Th$_2$N$_2$Te in I4/mmm, at 300 K by r2SCAN meta-GGA -> median group velocity v$_g$ of the heat carriers in the most thermally resistive direction 1.5 km s⁻¹, median phonon lifetime (heat-carrying modes, minimum-κ direction) 21 ps
ZnAlON in Pca2$_1$, at 600 K by r2SCAN meta-GGA -> median group velocity v$_g$ of the heat carriers in the most thermally resistive direction 2.6 km s⁻¹, median phonon lifetime (heat-carrying modes, minimum-κ direction) 31 ps